Calculated properties

ThAu2 (P6/mmm) was studied in r2SCAN+rVV10, where its formation energy equals -0.76 eV per atom.
Within HSE06 hybrid DFT, lithium metaantimonate (LiSbO<sub>3</sub>) (#12) is found to have a formation energy of -1.66 eV per atom.
Ce<sub>2</sub>PTe (#166) was studied in DFT (PBE), where its formation energy equals -1.49 eV per atom.
FeW<sub>2</sub>O<sub>6</sub> (#136) was studied in r2SCAN meta-GGA, where its formation energy equals -2.04 eV per atom.
K<sub>2</sub>Mn<sub>3</sub>S<sub>4</sub> (#72) was studied in r2SCAN+rVV10, where its formation energy equals -1.30 eV per atom.
Within PBE0, Lu<sub>4</sub>B<sub>2</sub>O<sub>9</sub> (#8) is found to have a formation energy of -3.32 eV per atom.
Within r2SCAN meta-GGA, Cs<sub>2</sub>AuInBr<sub>6</sub> (#225) is found to have a formation energy of -1.25 eV per atom.
Np<sub>2</sub>Ru<sub>2</sub>Sn (#127) was studied in DFT (PBE), where its formation energy equals -0.12 eV per atom.
Within DFT (PBE), Y<sub>3</sub>MgH<sub>4</sub> (#164) is found to have a formation energy of -0.50 eV per atom.
Within DFT (PBE), lithium hexafluorostannate (Li<sub>2</sub>SnF<sub>6</sub>) (#136) is found to have a formation energy of -2.73 eV per atom.
Fe<sub>5</sub>Pt<sub>3</sub> (#65) was studied in r2SCAN meta-GGA, where its formation energy equals -0.24 eV per atom.
Within HSE06 hybrid DFT, SrHfF<sub>6</sub> (#67) is found to have a formation energy of -4.03 eV per atom.